| formula | space group | case | functional | result |
|---|---|---|---|---|
| hexagonal LiFeGeO4 | P6_222 | - | PBE+U | enthalpy of formation -2.01 eV/atom |
| InGaAlP3 | P3m1 | +3% shear strain between [0001] and [11-20] | DFT-PBE | strain energy 2.294 meV per atom; shear stress σ_s 1.082 GPa |